Q: What does MACE-MPA-0 (machine-learned potential) give for rhombohedral ordered MnHgS1.5Se0.5 (R3m) (remark: not the ground state)?
A: The cell volume per atom is 25.6 Å^3/atom.

Task: estimate the PBE result for orthorhombic cerium monosilicide (CeSi) (Pnma) ([010] axis strained uniaxially by -3%).
Answer: DOS within ~0.2 eV of EF 2.752 states/eV per atom, electron spin polarization in an energy window around EF 52.29 %, largest local spin magnetic moment μ_spin 0.631 μB, E_strain 6.567 meV/atom and axial stress under uniaxial loading (tensile positive) -3.062 GPa